| Compound | System | Method | Remark | Result |
|---|---|---|---|---|
| anatase TiO2 with 1 Ce for Ti in 16 formula units | stress-free, space group C2, the ideal anatase cell's axes a ≤ b | r²SCAN+rVV10 | not checked against measurements; includes local shifts around the defects | average polar displacement of Ti along a 0.005 Å; mean polar displacement Δ_Ti along b 0.005 Å; average polar shift of Ti in the c direction 0.000 Å |
| anatase TiO2 with 4 Zr for Ti in 8 formula units | one quasi-random cell, stress-free, space group P21, the ideal anatase cell's axes a ≤ b | PBEsol | not checked against measurements; functionals disagree on how polar it is; includes local shifts around the defects | average polar displacement of Ti along a 0.031 Å; mean polar displacement Δ_Ti along b 0.031 Å; average polar shift of Ti in the c direction 0.000 Å |
| gallium-doped TiO2 anatase with interstitial hydrogen (1 Ga in place of Ti and 1 H_int in 8 formula units) | lowest in energy of the arrangements tried, cell shape and volume relaxed, space group P1, parent anatase cell axes with a ≤ b | PBEsol | not checked against measurements; includes local shifts around the defects | average polar displacement of Ti along a 0.020 Å; mean polar displacement Δ_Ti along b 0.011 Å; average polar shift of Ti in the c direction 0.030 Å; P_ion (formal charges) 4.5 μC/cm2 |
| SrTiO3 perovskite | (110) film, 0% biaxial epitaxial strain, Cm phase, apc ≤ bpc | LDA | not checked against measurements; functionals disagree on how polar it is; its symmetry isn't settled; omits the quantum motion that keeps real SrTiO3 non-polar | average polar displacement of Ti along a 0.001 Å; mean polar displacement Δ_Ti along b 0.000 Å; average polar shift of Ti in the c direction 0.007 Å |
| anatase TiO2 with 1 Sb for Ti and 1 N for O in 8 formula units | lowest arrangement found, stress-free, space group Cm, the ideal anatase cell's axes a ≤ b | PBEsol | not checked against measurements; includes local shifts around the defects | average polar displacement of Ti along a 0.000 Å; mean polar displacement Δ_Ti along b 0.001 Å; average polar shift of Ti in the c direction 0.017 Å; P_ion (formal charges) 3.0 μC/cm2 |
| perovskite SrTiO3 with 1 Hf for Ti in 8 formula units | stress-free, space group R3, pseudocubic axes a ≤ b ≤ c | r²SCAN+rVV10 | not checked against measurements; omits the quantum motion that keeps real SrTiO3 non-polar; includes local shifts around the defects | average polar displacement of Ti along a 0.060 Å; mean polar displacement Δ_Ti along b 0.060 Å; average polar shift of Ti in the c direction 0.060 Å |
| TiO2:Sc (rutile, 2 Sc_Ti + 1 V_O in 8 f.u.) | (101) epilayer commensurately strained on IrO2, most stable atomic arrangement identified, sp. gr. P1, crystallographic axes of ideal rutile | PBEsol | not checked against measurements; undoped rutile TiO2 comes out much too soft; includes local shifts around the defects | average polar displacement of Ti along a 0.052 Å; mean polar displacement Δ_Ti along b 0.050 Å; average polar shift of Ti in the c direction 0.001 Å; P_ion (formal charges) 7.6 μC/cm2 |
| TiO2 in the rutile structure with Sn occupying 1 of the Ti sites in 8 formula units | (110)-oriented film, in-plane lattice fixed to that of RuO2, space group Cm (No. 8), axes as in undistorted rutile, chosen so that a ≤ b | PBEsol | not checked against measurements; functionals disagree on whether it's polar; undoped rutile TiO2 comes out much too soft; includes local shifts around the defects | average polar displacement of Ti along a 0.007 Å; mean polar displacement Δ_Ti along b 0.007 Å; average polar shift of Ti in the c direction 0.013 Å |
| TiO2 in the rutile structure with Zr occupying 1 of the Ti sites in 8 formula units | (110)-oriented film, in-plane lattice fixed to that of MoO2, space group Cm (No. 8), axes as in undistorted rutile, chosen so that a ≤ b | LDA | not checked against measurements; for one orientation of the dopants; undoped rutile TiO2 comes out much too soft; includes local shifts around the defects | average polar displacement of Ti along a 0.030 Å; mean polar displacement Δ_Ti along b 0.030 Å; average polar shift of Ti in the c direction 0.002 Å |
| rutile TiO2 with 2 Al for Ti and 1 O vacancy in 16 formula units | lowest arrangement found, (100) film at 0% biaxial strain, space group Cm, the ideal rutile cell's axes | PBEsol | not checked against measurements; functionals give different space groups; undoped rutile TiO2 comes out much too soft; includes local shifts around the defects | average polar displacement of Ti along a 0.036 Å; mean polar displacement Δ_Ti along b 0.036 Å; average polar shift of Ti in the c direction 0.035 Å; P_ion (formal charges) 10.4 μC/cm2 |
| anatase-phase TiO2 in which 1 Ca and 2 Ta replace Ti atoms in a cell of 16 formula units | lowest in energy of the arrangements tried, cell shape and volume relaxed, space group P1, parent anatase cell axes with a ≤ b | LDA | not checked against measurements; includes local shifts around the defects | average polar displacement of Ti along a 0.004 Å; mean polar displacement Δ_Ti along b 0.004 Å; average polar shift of Ti in the c direction 0.005 Å |
| In-substituted rutile TiO2 with interstitial lithium (8-f.u. supercell, 1 In_Ti, 1 Li_i) | lowest-energy config. found, stress = 0, SG P1, ideal rutile axes, a ≤ b | PBEsol | not checked against measurements; functionals disagree on how polar it is; undoped rutile TiO2 comes out much too soft; includes local shifts around the defects | average polar displacement of Ti along a 0.026 Å; mean polar displacement Δ_Ti along b 0.045 Å; average polar shift of Ti in the c direction 0.017 Å |
| TiO2:Y (rutile, 2 Y_Ti + 1 V_O in 16 f.u.) | lowest-energy config. found, stress = 0, SG P1, ideal rutile axes, a ≤ b | LDA | not checked against measurements; the rutile cell is partly reconstructed; the rutile cell can't hold a distortion that may lower it; undoped rutile TiO2 comes out much too soft; includes local shifts around the defects | average polar displacement of Ti along a 0.044 Å; mean polar displacement Δ_Ti along b 0.037 Å; average polar shift of Ti in the c direction 0.021 Å |
| erbium-doped TiO2 anatase with interstitial hydrogen (1 Er in place of Ti and 1 H_int in 8 formula units) | lowest in energy of the configurations sampled, Cm structure relaxed to zero stress, undistorted anatase axes a ≤ b | r²SCAN+rVV10 | not checked against measurements; functionals disagree on whether it's polar; includes local shifts around the defects | average polar displacement of Ti along a 0.000 Å; mean polar displacement Δ_Ti along b 0.042 Å; average polar shift of Ti in the c direction 0.035 Å |
| perovskite SrTiO3 with 2 interstitial H and 1 Sr vacancy in 8 formula units | lowest arrangement found, stress-free, space group Pm, pseudocubic axes a ≤ b ≤ c | LDA | not checked against measurements; omits the quantum motion that keeps real SrTiO3 non-polar; includes local shifts around the defects | average polar displacement of Ti along a 0.040 Å; mean polar displacement Δ_Ti along b 0.000 Å; average polar shift of Ti in the c direction 0.116 Å |
| TiO2:Al (rutile, 2 Al_Ti + 1 V_O in 8 f.u.) | (001) film, biaxial strain ε = -2%, minimum-energy configuration among those sampled, Cm space group, ideal rutile coordinates with a ≤ b | r²SCAN+rVV10 | not checked against measurements; undoped rutile TiO2 comes out much too soft; includes local shifts around the defects | average polar displacement of Ti along a 0.029 Å; mean polar displacement Δ_Ti along b 0.029 Å; average polar shift of Ti in the c direction 0.046 Å; P_ion (formal charges) 11.0 μC/cm2 |